Computed values

formula	method	remark	log10(k_des/s⁻¹) at 200 °C	log10(k_des/s⁻¹) at 300 °C	log10(k_des/s⁻¹) at 400 °C
Al(CH3)I2 adsorbed on Al-terminated D023-ZrAl3(110)	detailed balance with unit sticking on r2SCAN+rVV10//rev-vdW-DF2	the same calculation in rev-vdW-DF2 missed its lab check on binding energies; some starts fell apart, so it may be short-lived	-3.5	0.2	2.8